With rev-vdW-DF2//r2SCAN+rVV10, we obtain for the reaction SiMe(NMe2)3 → SiMe(NMe2)2* + NMe2* (SiMe(NMe2)3 = tris(dimethylamino)(methyl)silane) on bare Cu(111) (0.88 nm² cell) (remark: r2SCAN+rVV10 missed its lab check on barriers; crowded by its periodic images) an activation barrier (from the adsorbed state) of 1.50 eV and a transition-state energy (relative to the separated reactants) of 0.90 eV. With harmonic transition-state theory on r2SCAN+rVV10//rev-vdW-DF2, we obtain for the reaction TiCpCl2* → TiCl2* + (Cp)* on Al-terminated γ-TiAl(110) (remark: the same calculation in rev-vdW-DF2 missed its lab check on barriers; the energy of spin polarization is rev-vdW-DF2's; the slab's lower magnetic state isn't used) a log10 of the forward rate constant in s⁻¹ (200 °C) of -2.1, a log10 of the forward rate constant in s⁻¹ (300 °C) of 0.6, a log10 of the forward rate constant in s⁻¹ (400 °C) of 2.6 and a log10 of the backward rate constant in s⁻¹ (300 °C, per site at unit coverages) of 7.4. With CCSD(T)//PBE0-D3(BJ), we obtain for the gas-phase reaction Ru(MeCp)(dmpd) + NH3 → Ru(dmpd)(NH2) + MeCpH (dmpd: 2,4-dimethylpentadienyl) (remark: not checked against measurements; the saddle lies below the separated products; the barrier from the reactants' complex may be much higher) an activation enthalpy at 298 K (one step, from separated reactants) of 196.9 kJ/mol. With HISS, we obtain for an O vacancy near the interface of amorphous Al2O3 on bixbyite In2O3(001) (1.1 Å into the amorphous Al2O3 from interface 2, total charge +1, reaction: H in the O vacancy → the vacancy + H on a nearby anion) (remark: one path at one site in one model; an end point may not be fully relaxed; more than one step, with one saddle converged; the path dips below its start; not checked against measurements) a forward barrier of 1.95 eV. With scalar-relativistic Hartree-Fock, we obtain for an isolated pair of neutral Na and Ba atoms (lowest electronic state found, relative to the separate atoms) (remark: not checked against measurements) an interaction energy (0.2 Å apart) of 10693.2 eV, an interaction energy (0.25 Å apart) of 6597.2 eV, an interaction energy (0.3 Å apart) of 4392.1 eV, an interaction energy (0.35 Å apart) of 3051.3 eV, an interaction energy (0.4 Å apart) of 2158.3 eV and an interaction energy (0.45 Å apart) of 1563.2 eV. Calculations on aluminum at a substitutional site complexed with antimony at a substitutional site (Al_Si–Sb_Si) in diamond cubic silicon (charge 0) with r2SCAN (remark: such values missed their lab check; one k-point can split like atoms by about 0.3 eV; the frozen core may make Si's shifts 10 to 20% too large) yield an initial-state Si 2p binding-energy shift from the perfect crystal (mean over 3 atoms 3.0 Å from the defect's centre) of -0.54 eV, an initial-state Si 2p binding-energy shift from the perfect crystal (mean over 3 atoms 3.2 Å from the defect's centre) of 0.30 eV, an initial-state Si 2p binding-energy shift from the perfect crystal (mean over 5 atoms 4.0 Å from the defect's centre) of -0.04 eV and an initial-state Si 2p binding-energy shift from the perfect crystal (mean over 3 atoms 4.8 Å from the defect's centre) of -0.10 eV. Calculations on the reaction [C6H4N3]H* + Hf(NMe2)4 → [C6H4N3]Hf(NMe2)3* + HNMe2 (Hf(NMe2)4 = tetrakis(dimethylamido)hafnium) at a full inhibitor layer of benzotriazole (bound by benzotriazole → C6H5N3*; 2.0 per nm²) on clean (110) facet of W (1.48 nm² cell, gas at 10 Pa) with transition-state theory on rev-vdW-DF2//r2SCAN+rVV10 (remark: not checked against measurements; with estimated vibrations) yield a Arrhenius activation energy of the reaction from the adsorbed state (250 °C) of 0.16 eV, a log10 of the rate constant of the reaction from the adsorbed state in s⁻¹ (250 °C) of 7.0, a log10 of the reverse rate constant in s⁻¹ (250 °C) of 5.7, a Arrhenius activation energy of desorption of the gaseous product (250 °C) of 0.65 eV, a log10 of the rate constant of desorption of the gaseous product in s⁻¹ (250 °C) of 12.0 and a log10 of the reaction probability per collision (250 °C) of -4.1. With LAK with a full core hole on r2SCAN geometries, we obtain for an O atom (neighbours Ga at 1.85 Å (which has 4 O), Ga at 1.85 Å (4 O), Zn at 2.06 Å (4 O)) in non-crystalline In–Ga–Zn oxide with [In]:[Ga]:[Zn] = 1:3:2 (defect-free, quenched sample 4, 1 eV broadening, energy scale calibrated to ZnO's measured peak) (remark: such values missed their lab check; a learned potential made the glass) an onset of the O K-edge absorption (where the cross-section reaches 0.25 Mb) of 532.16 eV, a centroid of the O K-edge absorption (over 528 to 548 eV) of 538.60 eV, a peak energy of the O K-edge absorption (1st of 3 peaks) of 534.2 eV, a peak energy of the O K-edge absorption (2nd of 3 peaks) of 537.1 eV and a peak energy of the O K-edge absorption (3rd of 3 peaks) of 544.1 eV. Calculations on the gas-phase ion-pair formation e⁻ + SiCl3(Me-amd) → SiCl3⁻ + Me-amd⁺ (rearranged) + e⁻ (Me-amd: N,N'-dimethylacetamidinato) with ωB97M-V//ωB97X-D3(BJ) (remark: not checked against measurements) yield a thermochemical threshold energy at 0 K of 9.56 eV. With transition-state theory on PBE0-D3(BJ) with Lindemann falloff, we obtain for the gas-phase reaction Al(iPr-amd)Cl2 → Al(CH3)Cl2 + CH3CH(CH3)NCNCH(CH3)CH3 (iPr-amd: N,N'-diisopropylacetamidinate) (remark: the same calculation in ωB97M-V missed its lab check on main-group rates; the saddle lies below the separated products; a bond opens before this saddle, over an unknown barrier) a log10 of an upper bound on the rate constant in s⁻¹ (300 °C, in 100 Pa of N2) of -9.2. With rev-vdW-DF2, we obtain for the reaction Ir(cyclo[CCH2CH2CHCHCH2CH2CH])(EtCp)* → Ir(EtCp)* + cyclo[CCH2CH2CHCHCH2CH2CH]* on Si-terminated IrSi(011) (axes b < a < c) (remark: this method puts whole depositions too far uphill) a reaction energy (each species adsorbed separately) of -0.86 eV. Calculations on Si-N bond breaking by aqueous N(CH3)4⁺/OH⁻ etchant in the Si nitride model cluster Si(NH2)3-NHSiH3 (3 further explicit waters, etchant at 1 mol/L, its parts already together, associative path) with PBE0-D3(BJ)/SMD//B3LYP-D4 (remark: this method missed its lab check) yield a Gibbs energy of the reactant complex relative to the separated reactants (25 °C) of 19.4 kJ/mol, a Gibbs energy of the first transition state relative to the separated reactants (Si-O forms, 25 °C) of 71.4 kJ/mol, a Gibbs energy of the first intermediate relative to the separated reactants (adduct, 25 °C) of 31.6 kJ/mol, a Gibbs energy of the second transition state relative to the separated reactants (H transfer, 25 °C) of 31.5 kJ/mol, a Gibbs energy of the second intermediate relative to the separated reactants (adduct, 25 °C) of 15.8 kJ/mol and a Gibbs energy of the third intermediate relative to the separated reactants (adduct, 25 °C) of 63.1 kJ/mol. Calculations on interstitial H in amorphous In-Ga-Zn oxide (In:Ga:Zn = 2:1:1) (mean over sites) with DD-PBE0 + transition-state theory with r2SCAN prefactors (remark: a learned potential made the glass; not checked against measurements) yield a log10 of the lowest-barrier hop's rate per second (charge +1, the proton moves to another O, at 100 °C) of 4.3, a log10 of the lowest-barrier hop's rate per second (charge +1, the proton moves to another O, at 250 °C) of 6.7 and a log10 of the lowest-barrier hop's rate per second (charge +1, the proton moves to another O, at 400 °C) of 8.1. With r2SCAN+rVV10 with HSE06 band edges, we obtain for a palladium substitutional on tungsten (Pd_W) in tungstenite (tungsten disulfide) [P63/mmc] a zero phonon line (electron capture at charge 0) of 0.85 eV. With RPBE//rev-vdW-DF2, we obtain for the elementary step H2* → 2 H* on the Si termination of tetragonal MoSi2(112) at a precoverage of 9.7 H nm⁻² (1.24 nm² cell) (remark: the barrier may be too high, as the path starts above the reactants' lowest state; the surface itself rearranges; the layer rearranges into a higher form than its reference, and a lower one may exist; DFT didn't follow the whole path) an activation barrier from the adsorbed reactant of 1.56 eV and an energy of the transition state relative to the gas-phase reactant of 1.59 eV. With r2SCAN on r2SCAN+rVV10 geometries, we obtain for an N atom (bonded to 2 C and Hf, and to Al of the surface; one of 3 alike) of intact adsorbed Hf(NEtMe)4 on clean α-Al2O3(0001) (coverage 0.73 per nm²) a Bader charge of N (ground state) of -1.41 e, a Bader charge of N (with the core hole, counting its charge) of -1.27 e, an adsorbate's gain of Bader electrons with the core hole (which overstates the charge transfer) of 0.16 and a range of the initial-state N 1s shifts over the like atoms (highest less lowest) of 0.11 eV. Calculations on 4-layer MoS2 with AbA BcB AbA BcB stacking (sites lettered from the bottom, anions in capitals, in an applied vertical field D/ε0, positive upward, atoms held fixed, steps are vacuum above minus below, without the applied field's own drop) with LDA (remark: not checked against measurements) yield an electrostatic potential step at -2 V/nm of -4252.5 mV, an electrostatic potential step at -1 V/nm of -2168.4 mV, an electrostatic potential step at -0.4 V/nm of -918.3 mV, an electrostatic potential step at 0 V/nm of -84.9 mV, an electrostatic potential step at 0.4 V/nm of 748.6 mV and an electrostatic potential step at 1 V/nm of 1998.5 mV. With HSE06, we obtain for a zinc substitutional on aluminum complexed with hydrogen in an interstitial position (Zn_Al–H_i) in w-aluminum nitride (in its lowest form at each charge) (remark: the pair may not be bound; not checked against measurements) a transition level above valence band (0/-2) of 4.06 eV, a pressure coefficient of the transition level's height above the valence band (0/-2) of 1 meV/GPa and a pressure coefficient of the transition level's depth below the conduction band (0/-2) of 43 meV/GPa. Calculations on gaseous TaCl(OH) (name: chloro(hydroxo)tantalum) with ωB97M-V without VV10//ωB97X-D3(BJ) (remark: a ground state's spin is unsure) yield a dipole moment of 3.10 D. Calculations on the gas-phase reaction Ti(CF3)(NMe2)3 → Ti(NMe2)3 + CF3 with a collision-limit estimate on r2SCAN-D4//PBE0-D3(BJ) (remark: not checked against measurements) yield a log10 of an upper bound on the high-pressure rate constant in s⁻¹ (200 °C) of -13.5, a log10 of an upper bound on the high-pressure rate constant in s⁻¹ (300 °C) of -7.8 and a log10 of an upper bound on the high-pressure rate constant in s⁻¹ (400 °C) of -3.8. With HSE06-D3(BJ)//r2SCAN+rVV10, we obtain for the reaction C2F3O2* + H* → CF3COOH at a full inhibitor layer of CF3COOH (bound by CF3COOH + OH* → C2O2F3* + H2O; 3.4 per nm²) on amorphous SiO2 with 4.1 OH per nm² (1.45 nm² cell) (remark: r2SCAN+rVV10 missed its lab check on layers' densities and losses; a lower path may exist; one patch of a glass that a learned potential made; the products lie above the transition state; the slab has a lower form) an activation barrier of 0.67 eV. Calculations on Cl substituting for Ru at the metastable form of the coincidence interface of RuAl(110) with O-terminated α-quartz SiO2(0001) (substituting for Ru 0.3 Å from the interface plane, one solute atom per 1.26 nm², matched at 10:6 surface cells, rotated by 0°, SiO2 strained by 1.1% and -1%) with r2SCAN (remark: not checked against measurements; an idealized interface, with no sites tried inside the SiO2; the partner has distorted; the clean interface may be only metastable; a lower, rearranged form isn't counted; the host has moments that may be an artifact; the interface was relaxed in a higher electronic state; the solute relaxes over 1 Å off that site) yield a segregation energy from a substitutional site in bulk RuAl (negative if bound) of -4.36 eV. With HSE06 on r2SCAN geometries (VASP), we obtain for Sn substituting for Ge at the I3-type (T2) stacking fault on the (0001) plane of Ge (germanium) [P63/mmc] (charge 0, relative to its site in the bulk) (remark: not checked against measurements) a site energy (1.2 Å from the fault's middle, in hexagonal stacking) of 0.010 eV and a site energy (2.1 Å from the fault's middle, in cubic stacking) of 0.026 eV. Calculations on an In atom (bonded to 5 O; 3.79 Å from the defect) at an O vacancy holding one H (charge -1; as H on metal; the missing O was bonded to 4 In; nearest metals In at 1.7 Å, In at 1.9 Å, In at 2.2 Å, In at 3.1 Å and In at 3.7 Å) in non-crystalline In–Ga–Zn oxide with [In]:[Ga]:[Zn] = 10:1:1 with r2SCAN (remark: such values missed their lab check, which had only other elements; a learned potential made the glass; it may ionize in a larger cell; metals trap two of the electrons, and in HSE06 such forms are almost never as stable as charge +1) yield a quadrupole coupling C_Q of ¹¹⁵In of 188 MHz and a field-gradient asymmetry η of 0.60. Calculations on the reaction of adsorbed Ta(NH)Br3 with adsorbed H to form adsorbed Ta(NH)Br2 and HBr on the N-terminated (10-11) surface of ε-TaN with RPBE//rev-vdW-DF2 (remark: the path may rise further; only an estimate, as no saddle converged) yield an activation barrier from the separately adsorbed reactants of 4.03 eV. Calculations on one Fe atom on free-standing monolayer h-BN with a Stone-Wales defect (where it lands from above, in a periodic sheet of 72 atoms) with HSE06+rVV10 on r2SCAN+rVV10 geometries (remark: the atom heals the defect) yield a highest filled level relative to the vacuum (on the atom's side) of -4.56 eV and a lowest empty level relative to the vacuum (on the atom's side) of -2.65 eV. With ωB97M-V//ωB97X-D3(BJ), we obtain for the gas-phase dissociation i-C3F7⁺ → CF3CF + CF3⁺ (parent molecule: heptafluoroisopropyl radical) (remark: not checked against measurements) a dissociation energy at 0 K of 2.72 eV. With RPA on r2SCAN's orbitals, we obtain for amorphous Ga2O3 with one added Al atom (charge +1, mean over cells) (remark: not checked against measurements; a learned potential made the glass; charge or spin leaves the guest in some cells; a lower path may be missing; from 1 of 2 cells) a change from r2SCAN in the barrier to migrate 10 Å from its lowest site of 0.17 eV. Calculations on aqueous Si-O scission with the HF/H3O⁺ pair as the etchant (Si(OH)F2-OSi(OH)3 cluster for SiO2) (3 further explicit waters, etchant at 1 mol/L, its parts already together, associative path) with ωB97M-V/SMD//B3LYP-D4 (remark: this method missed its lab check) yield a gas-phase electronic part of the Gibbs energy barrier at 25 °C of -32.6 kJ/mol, a continuum solvation part of the Gibbs energy barrier at 25 °C of -5.6 kJ/mol, a zero-point part of the Gibbs energy barrier at 25 °C of 17.7 kJ/mol, a thermal enthalpy part of the Gibbs energy barrier at 25 °C of -0.8 kJ/mol and an entropic (-TΔS) part of the Gibbs energy barrier at 25 °C of 57.9 kJ/mol. Calculations on 3C-SiC (F-43m) with N on 3.7% of the Si sites (1.8×10²¹ cm⁻³) (periodic array of neutral dopants, at the undoped r2SCAN lattice, site symmetry 3m, no spin-orbit coupling) with HSE06 on r2SCAN geometries (remark: not checked against measurements; the valence band edge is ill-defined) yield a calculated mean energy of the majority-spin N p level in the gap (above the valence band edge) of 1.02 eV, a calculated bottom of the majority-spin N p level in the gap (above the valence band edge) of 0.86 eV, a calculated top of the majority-spin N p level in the gap (above the valence band edge) of 1.30 eV, a filling of the majority-spin N p level in the gap of 100 % and a share on N of the majority-spin N p level in the gap of 35 %. Calculations on chlorine substituting for cobalt at the B20 CoSi(001)–O-terminated α-quartz SiO2(0001) coincidence interface (one solute atom per 1.54 nm², matched at 8:7 surface cells, rotated by 0°, SiO2 strained by 2.9% and 1.8%) with r2SCAN (remark: this method missed its lab check; an idealized interface, with no sites tried inside the SiO2; the partner has distorted; the host has moments that may be an artifact; the interface was relaxed in a higher electronic state; the fracture surfaces are metastable; the conductor would break within itself first; the bare oxygen-rich face may have a lower form) yield a Rice-Wang change in the work of separation per solute atom (negative if embrittling) (solute on the CoSi fracture surface) of -1.17 eV and a change in the work of separation per area (solute on the CoSi fracture surface) of -0.12 J/m². With HSE06, we obtain for a vacancy on an inner site of N in free-standing monolayer MoSi2N4 (remark: such sites, shapes and spins missed their lab check) a net spin moment (charge +1) of 0.0 μB, a net spin moment (charge 0) of 1 μB and a net spin moment (charge -1) of 2 μB.